First-principles data

[transition-state theory on HSE06-D3(BJ)//r2SCAN+rVV10 with a ωB97M-V cluster correction] α-cristobalite SiO2(101) with a surface NH2 density of 4.9 nm⁻², reaction N-H* + GaMe3 → N-GaMe2* + CH4 (first ligand exchange), computational cell spanning 1.63 nm^2 (remark: r2SCAN+rVV10 missed its lab check on barriers; the surface is metastable, as it has a lower form): log10 of the reaction rate per free site (s⁻¹) from the gas phase at 1 Torr and 200 °C = -4.3, log10 of the reaction rate per free site (s⁻¹) from the gas phase at 1 Torr and 300 °C = -3.5, log10 of the reaction rate per free site (s⁻¹) from the gas phase at 1 Torr and 400 °C = -2.9, log10(k/s⁻¹) from the adsorbed state at 100 °C = -7.4, log10(k/s⁻¹) from the adsorbed state at 200 °C = -3.2, log10(k/s⁻¹) from the adsorbed state at 300 °C = -0.4